Calculated properties

Within HSE06 on r²SCAN geometries, an O atom (bonded to 3 Ga; 2.86 Å from the defect) at interstitial H (charge -1; as H on metal; nearest metals Ga at 1.6 Å, Ga at 1.9 Å, Ga at 2.9 Å, Ga at 3.0 Å and Ga at 3.4 Å) in glassy Ga₂O₃ (remark: such values missed their lab check; a learned potential made the glass; usually not the lowest form at this charge; includes a lasting rearrangement of the glass) is found to have a ¹⁷O QCC (C_Q) of 5.20 MHz. Within DFT (r2SCAN), the 36 In atoms in amorphous InGaO_x (In/Ga = 1/1) (non-defective cell, melt-quench realization 5) (remark: not checked against measurements; a learned potential made the glass) is found to have an atom-to-atom spread (1σ) of the initial-state In 1s shift of 0.31 eV, an initial-state min(EB) − ⟨EB⟩ for In 1s of -0.80 eV and a ΔBE_max(In 1s) (initial-state approximation, referenced to the site average) of 0.65 eV. (Ca, Hf)-codoped w-Al₀.₆₇Sc₀.₃₃N with Ca on 4.17% and Hf on 4.17% of cation sites (zero stress, one Al₂₈Sc₁₆Hf₂Ca₂N₄₈ special quasirandom structure (SQS)) was studied in DFT-PBEsol (remark: the same calculation in r2SCAN+rVV10 missed its lab check), where its ε∞ (E ⊥ c) equals 5.59 and its εzz^∞ (z ∥ c) equals 5.92. Within PBEsol ΔSCF on r²SCAN+rVV10 geometries, a surface N atom (bonded to 2 H and Si, and to Cr of the adsorbate; donating an H bond to N; level with the adsorbate-free surface's top heavy atom) beside the adsorbed product of the step Cr(CO)6 → Cr(CO)5* + CO on β-Si3N4(0001) with 6.0 NH2 and 6.0 NH per nm² (coverage 0.67 per nm²) (remark: its lab check passed, but had no case like this; the product may have lower forms) is found to have a binding energy Eb of the nitrogen 1s level with respect to the vacuum level of the surface without adsorbates (calibrated to one measured line) of 402.40 eV and a N 1s CLS relative to the substrate component of 1.85 eV.